DFT results

With r2SCAN-D4//PBE0-D3(BJ), we obtain for gaseous IrI (remark: spin-orbit coupling is treated only roughly) a spin-state splitting EBS-singlet − E_triplet of 35.0 kJ/mol.
With scalar-relativistic r2SCAN, we obtain for a neutral Ar atom interacting with a second neutral Ar atom in vacuum (screened-to-unscreened ratio of the internuclear potential, for the lowest state found) (remark: this method missed its lab check on noble gases' repulsion below 80 eV) a Coulomb screening function at an internuclear distance of 1 Å of 0.0203, a Coulomb screening function at an internuclear distance of 1.1 Å of 0.0153, a Coulomb screening function at an internuclear distance of 1.2 Å of 0.0120, a Coulomb screening function at an internuclear distance of 1.3 Å of 0.00985, a Coulomb screening function at an internuclear distance of 1.4 Å of 0.00819 and a Coulomb screening function at an internuclear distance of 1.5 Å of 0.00663.
With transition-state theory on r2SCAN+rVV10, we obtain for an adsorbed Cu monomer at a type-B step (triangular microfacet) on Al(111) (remark: this method missed its lab check on barriers) a hop-over (roll-over) step-descent rate per path at 25 °C of 640000 s⁻¹, a hop-over (roll-over) step-descent rate per path at 100 °C of 1.4e+07 s⁻¹, a hop-over (roll-over) step-descent rate per path at 250 °C of 4.6e+08 s⁻¹ and a hop-over (roll-over) step-descent rate per path at 400 °C of 3.2e+09 s⁻¹.
With rev-vdW-DF2//r2SCAN+rVV10, we obtain for the reaction O-H* + WCl5 → O-WCl4* + HCl at a full inhibitor layer of acetic acid (bound by AcOH + OH* → C2H3O2* + H2O; 5.4 per nm²) on non-crystalline Al₂O₃ with 7.2 surface OH groups per square nanometer (1.11 nm² supercell) (remark: not checked against measurements; a surface atom is drawn up, over an unknown barrier; an unconfirmed saddle; one patch of a glass that a learned potential made; other bonds change too; the reference layer relaxed to a lower form; the slab has a lower form) a TS energy relative to separated reactants of 1.69 eV, an activation energy Ea referenced to the adsorbed state of 2.79 eV and an ETS(inhibited) − ETS(uninhibited), each at its best site of 2.90 eV.
Calculations on the gas-phase reaction ScCp3 + HF → ScCp2F + CpH with ωB97M-V//PBE0-D3(BJ) (remark: not checked against measurements) yield a molar enthalpy of reaction, Δ_rH_m, at 298 K of -99.3 kJ/mol, a Gibbs free energy of reaction at 298 K and 1 bar of -118 kJ/mol, a Gibbs free energy of reaction at 500 K and 1 bar of -130 kJ/mol and a Gibbs free energy of reaction at 700 K and 1 bar of -141 kJ/mol.
Calculations on an m-ZrO₂ (011) slab in vacuum (P21/c, 8 cation layers) (bare slab subjected to a biaxial strain of +1.5%) with HSE06 on r2SCAN+rVV10 geometries (remark: not checked against measurements; the k-mesh can miss a band edge) yield an ionisation potential averaged over the two faces of 6.88 eV, an EA (average of both surfaces) of 1.77 eV and a calculated band gap (counting any surface states) of 5.1 eV.
Calculations on one HCl molecule in SiCO glass without hydrogen (carbon content 9 at.%, represented by Si₄₂C₁₀O₆₄) with transition-state theory on r2SCAN on r2SCAN+rVV10 geometries (remark: not checked against measurements; the glass is a bond-switching model; may hold only below about 10^4 Pa; for the intact gas, which may also react with the glass; uncertain by an order of magnitude or more; a real film may be far more permeable; in some cells the top is approximate, as no saddle converged) yield a decadic logarithm of the gas permeability coefficient in mol/(m s Pa), low-concentration limit, 25 °C, median of 5 model cells of -32.3.
With PBEsol on HSE06 geometries, we obtain for a defect pair of substitutional iron on the gallium site and a gallium-site vacancy in gallium nitride GaN (charge -2, spin 3, about C1 symmetry, nucleus: Ga with 4 N at 1.92 to 1.96 Å, 4.5 Å from the atom with the most spin) (remark: not a gapped ground state in this method; the isotropic part lacks core polarization) a gallium-69 contact hyperfine constant of -12.7 MHz and a ⁶⁹Ga anisotropic hyperfine parameter b (A∥ = a + 2b) of -0.24 MHz.
With rev-vdW-DF2, we obtain for the reaction Ru(acac)2(CO)2* → Ru(acac)2(CO)* + CO* on Ru(0001) precovered with 1.9 acac per nm² (1.59 nm² cell, acac: acetylacetonate) (remark: this method missed its lab check on clean surfaces' barriers; the saddle has no imaginary mode on a rigid slab) an activation energy from the adsorbed reactant of 0.58 eV.
Calculations on P42/nmc tetragonal Hf₀.₂₅Zr₀.₇₅O₂, Y on 12.5% of cation sites, compensating O vacancies on 3.12% of O sites (fully relaxed Zr₂₁Hf₇Y₄O₆₂ supercell, one special quasi-random structure) with r²SCAN (remark: the same calculation in r2SCAN+rVV10 missed its lab check; the tetragonal cell is distorted, and is tetragonal only on average) yield a direction-averaged clamped-strain static permittivity of 34.8, a smallest principal component of the clamped static dielectric tensor of 28.1, an intermediate principal low-frequency dielectric constant at constant strain, ionic plus electronic of 35.2 and a largest principal static dielectric constant at fixed strain of 41.1.
With r²SCAN, we obtain for a defect pair of an oxygen-site vacancy and an interstitial hydrogen atom in anatase TiO₂ in I4₁/amd (charge state +1) (remark: such values missed their lab check; the H fills the vacancy) an initial-state chemical shift of the O 1s binding energy with respect to the defect-free host, averaged over 2 atoms located 2.4 Å from the center of the defect of 0.28 eV, an initial-state chemical shift of the O 1s binding energy with respect to the defect-free host, averaged over 4 atoms located 2.7 Å from the center of the defect of 0.11 eV, an initial-state chemical shift of the O 1s binding energy with respect to the defect-free host, averaged over 2 atoms located 3.0 Å from the center of the defect of 0.07 eV, an initial-state chemical shift of the O 1s binding energy with respect to the defect-free host, averaged over 2 atoms located 3.1 Å from the center of the defect of 0.08 eV, an initial-state chemical shift of the O 1s binding energy with respect to the defect-free host, averaged over 2 atoms located 3.7 Å from the center of the defect of 0.06 eV and an initial-state chemical shift of the O 1s binding energy with respect to the defect-free host, averaged over 2 atoms located 3.8 Å from the center of the defect of 0.30 eV.
With LDA, we obtain for tetragonal (P42/nmc) Hf0.5Zr0.5O2 with La on 12.5% of the cation sites and Nb on 12.5% of the cation sites (stress-free, one quasi-random Hf12Zr12La4Nb4O64 cell) (remark: the same calculation in r2SCAN+rVV10 missed its lab check; the tetragonal cell is distorted, and is tetragonal only on average) a direction-averaged clamped-strain static permittivity of 36.0, a smallest principal component of the clamped static dielectric tensor of 26.2, an intermediate principal low-frequency dielectric constant at constant strain, ionic plus electronic of 40.6 and a largest principal static dielectric constant at fixed strain of 41.3.
With r²SCAN, we obtain for a substitutional chlorine impurity (Cl_O) in an amorphous oxide of In and Ga in the atomic ratio 1:5 (charge -1, as a chloride ion, with two electrons trapped near it, with Cl bonded to Ga at 2.37 Å, Ga at 2.39 Å, Ga at 2.47 Å) (remark: a learned potential made the glass; in a larger cell the conduction band may take its electrons) a largest harmonic vibrational wavenumber with only the defect atoms free to move of 314 cm-1 and a net charge on that Cl (Bader partitioning) of -0.66 e.
With ωB97M-V//ωB97X-D3(BJ), we obtain for the gas-phase dissociative electron attachment e⁻ + Rh(allyl)(CO) → Rh(CO) + allyl⁻ (remark: not checked against measurements; unsure, as CCSD(T) disagrees) a 0 K thermochemical limit for the reaction of 2.22 eV.
With RPBE//rev-vdW-DF2, we obtain for the elementary step HCN* → CH* + N* on the Si-terminated (210) surface of TiSi (cell with b < c < a) (remark: not checked against measurements) a reaction energy E_rxn, non-interacting separate adsorbates of -0.58 eV.
Calculations on the transition state of the gas-phase reaction Hf(MeCp)2(CH3)2 + cyclo[OSiH2OSiH2OSiH2] → Hf(OSiH2OSiH2OSiH2CH3)(MeCp)2(CH3) (singlet path; second reactant: a molecular model of a siloxane ring of three Si; surface modeled: silica) with ωB97X-D3(BJ) yield a magnitude of the imaginary wavenumber of 114 cm-1 and a Hirshfeld partial charge summed over the first reactant's atoms of 0.12 e.
Calculations on a Cl atom (in ClMoO2; bonded to Mo; accepting an H bond from O) of the adsorbed product of the step O-H* + MoO2Cl2 → O-MoO2Cl* + HCl on amorphous InGaZnO4 with 6.9 OH per nm² (coverage 0.86 per nm²) with r2SCAN+rVV10 (remark: one small patch, and a learned potential made the glass; the surface is metastable, as it has a lower form; the product may have lower forms) yield an interatomic distance between bonded Cl and Mo atoms of 2.34 Å, an accepted H-bond length (H···acceptor, O donor) of 2.47 Å and a height relative to the topmost heavy atom of the surface before adsorption of 1.3 Å.
Calculations on Nb on Si's site in NiSi in Pnma with r²SCAN (remark: not checked against measurements) yield a formation energy above that of the most favorable Nb site, at the Ni-rich extreme where the formation energy of a native defect falls to zero of 0.00 eV, a formation energy above that of the most favorable Nb site, at the Si-rich extreme where the formation energy of a native defect falls to zero of 2.86 eV and a defect formation energy relative to the lowest-energy Nb site, with chemical potentials halfway between their extremes of 0.76 eV.
With r2SCAN+rVV10, we obtain for hydroxylated wurtzite ZnO(101̄0) with 3.0 terminal OH, 3.0 bridging OH and 3.0 H₂O per nm², with GaCl₃ adsorbed (not dissociated, surface concentration 0.75E14 cm-2) (remark: a bond of the surface opens) a shortest Ga-O bond length between adsorbate and surface of 1.87 Å, a shortest O-H···Cl hydrogen bond length, from surface H to acceptor Cl of 2.48 Å and a largest change in Ga-Cl bond length on adsorption of 0.100 Å.
Calculations on the gas-phase dissociation AlMe(OMe)⁺ → AlMe⁺ + OCH3 with ωB97M-V//ωB97X-D3(BJ) (remark: not checked against measurements) yield a fragmentation energy at 0 K of 4.67 eV.
With HSE, we obtain for substitutional molybdenum on the scandium site in ordered Sc₀.₁₂₅Al₀.₈₇₅N in Cm (ordered alloy, chemical potentials referenced to the elemental phases) (remark: a hybrid suits this metal reservoir poorly; not checked against measurements) a formation energy for EF in the middle of the band gap of 4.13 eV, a defect charge state q (EF at midgap) of 1 e, a formation energy (charge +3, Fermi level at VBM) of -1.83 eV, a formation energy (charge +2, Fermi level at VBM) of -0.50 eV, a formation energy (charge +1, Fermi level at VBM) of 1.44 eV and a formation energy (charge 0, Fermi level at VBM) of 5.42 eV.
Calculations on the reaction W(C6H6)2* → W(cyclo[CCHCHCHCHCH])(C6H6)* + H* on Si-terminated tetragonal WSi2(112) with r2SCAN+rVV10//rev-vdW-DF2 (remark: this method puts whole depositions too far uphill) yield a reaction energy E_rxn, non-interacting separate adsorbates of -2.36 eV.
With LDA, we obtain for a 5-layer stack of WSe2 in AbA BcB CaC AcA CaC stacking (stacking order: bottom → top, anions: uppercase) (remark: not checked against measurements) an electrostatic potential offset of layer 2 relative to layer 1 (averaged over each layer's atoms, layers labelled from the bottom) of -52.1 mV, an electrostatic potential offset of layer 3 relative to layer 2 (averaged over each layer's atoms, layers labelled from the bottom) of -64.3 mV, an electrostatic potential offset of layer 4 relative to layer 3 (averaged over each layer's atoms, layers labelled from the bottom) of -1.2 mV and an electrostatic potential offset of layer 5 relative to layer 4 (averaged over each layer's atoms, layers labelled from the bottom) of -13.1 mV.
Calculations on the reaction GeH4 → GeH3* + H* (with the H going to the surface's N, opening one of the surface's Si-N bonds) on a-Si₃N₄ with 4.3 NH₂/nm² and 4.3 NH/nm² (1.16 nm² supercell, gas pressure 10 Pa) with transition-state theory on optB88-vdW//r2SCAN+rVV10 (remark: r2SCAN+rVV10 missed its lab check on sticking probabilities; its edge-sharing tetrahedra may be unusually reactive; one patch of a glass that a learned potential made; the product can fall back, so it assumes a further step that takes 1 s; the slab has a lower form) yield a log10 of the net turnover frequency in s⁻¹ at 150 °C, neglecting competing reactions of -11.7, a log10 of the net turnover frequency in s⁻¹ at 250 °C, neglecting competing reactions of -11.5, a log10 of the net turnover frequency in s⁻¹ at 350 °C, neglecting competing reactions of -11.4 and a log10 of the net turnover frequency in s⁻¹ at 450 °C, neglecting competing reactions of -11.3.